Simulation summary

BiPd₄As₃ (Imm2) by PBEsol → elastic Debye temperature 229.7 K
Al₂AgPtTi₂ (P-6m2) by PET-OMat-S (machine-learned potential) → bulk modulus 129 GPa
AgCuIn2S4 (I-42m), (100) surface, 11.3 Å film by r2SCAN → mean distance to the nearest neighbour 2.353 Å, distance between the film's outermost nuclei 11.88 Å, shortest distance between two atoms 2.218 Å
Zr₄TiHf₃O₄ (P3m1) by r2SCAN → elastic Debye temperature 453.3 K
Cu3Au-type Pt₃Ti, substitutional Hf impurity at the Pt site, substitution level 1/24 by r2SCAN → lattice constant a 3.936 Å, mean distance from the doped site to its 12 nearest neighbours 2.815 Å, change in volume per atom 1.174 %
Cr₆LaS₈ (R-3), substitutional P impurity at the S site (3-fold site), substitution level 1/16 by revTPSS (remark: doubtful: it includes the strain energy of another functional's geometry) → substitution energy 1.59 eV
Al₃Ru₆Ta₂Ti (P-3m1), neutral Ta vacancy, 36-atom simulation cell by r2SCAN → density of states within about 0.4 eV of the Fermi level 0.615 states/eV per atom
CdNi₃O₇ (R-3) by GAM (remark: doubtful) → mean electron mass 1.76 electron masses
Bi₈K₂Se₁₃ (P-1) by PBEsol → calculated widest gap near the Fermi level 0.704 eV, calculated gap between filled and empty levels 0.704 eV [observed: Bi8K2Se13 (phase not stated): band gap = 0.76 eV]
NiMgN(110) surface (P4/mmm), slab thickness = 11.0 Å by LDA → work function 4.26 eV
Au₈Ni(001) surface (I4/mmm), slab thickness = 4.0 Å by PBEsol → net moment 0.06 μB per atom
Pd₁₃Si₂(010) surface (P-1), slab thickness = 12.0 Å by r2SCAN+SOC → calculated band gap 0.00 eV
MgCd5Te6 (P2), neutral Mg-on-Cd antisite (site 1 of 3), 24-atom cell, from the pure elements by LDA (remark: doubtful: it includes the strain energy of another functional's geometry) → defect formation energy -1.07 eV
Gd2CoAl4Ge2 (I4/mmm), (100) surface, 4.1 Å film by HSE12s → density of states within about 0.2 eV of the Fermi level 0.302 states/eV per atom, spin polarisation near the Fermi level -8.94 %, largest spin moment on one atom 7.191 μB
Al₅NP₃As(100) surface (Imm2), slab thickness = 3.8 Å by HSE12s → electron affinity 3.84 eV
Al₅As₂Sb₃ (R3m) by PET-OMAD-S (machine-learned potential) → volume 26.6 Å³ per atom
In₅P₂As₃(100) surface (C2), slab thickness = 9.5 Å by r2SCAN → electron affinity 3.74 eV
Zn₂CdMg₂Se₅(11-20) surface (R3m), slab thickness = 6.2 Å by HISS → calculated smallest direct gap 3.345 eV
Sn₃AuNi(100) surface (P2₁/c), slab thickness = 13.1 Å by PBEsol → work function 4.49 eV
Mo₆WNb (P4/mmm), neutral Nb antisite on the W site, 32-atom simulation cell by r2SCAN → mean outward shift of the defect site's first shell of neighbours 0.017 Å, largest shift of a host atom 0.017 Å
Cu₂La₂O₅ (Pbam), substitutional W impurity at the La site, substitution level 1/8 by r2SCAN+SOC → density of states within about 0.4 eV of the Fermi level 0.195 states/eV per atom
PtAgCu2 (R-3m), (11-20) surface, 6.8 Å film by EAM (force field) → surface energy 1.84 J/m²
In3GaAl2P6 (Pm), neutral Ga-on-In antisite (site 2 of 3), 24-atom cell, from the pure elements by PET-OMAD-S (machine-learned potential) → defect formation energy -0.37 eV
Ag₂KPSe₄ (I-42m) by r2SCAN → calculated smallest direct gap 1.213 eV